DFT results

According to PBEsol+SOC, Ru5Rh3Pt2 (P3m1, No. 156) has a DOS within ~0.4 eV of EF of 1.181 states/eV per atom.

At the GGA-PBEsol level, a (11-20)-oriented film of TiZnGa (thickness t ≈ 8 Å) shows a work function Φ of 4.62 eV.

According to GGA-PBEsol, the (10-10) surface of Zn3S2Se (P31m) (5.8 Å film) has an electron affinity χ of 3.51 eV.

According to r²SCAN, Co3Cu4 (R3m, No. 160) has a DOS within ~0.4 eV of EF of 0.536 states/eV per atom, a spin polarisation near the Fermi level of -49.74 % and a highest spin magnetic moment among all atomic sites of 1.848 μ_B.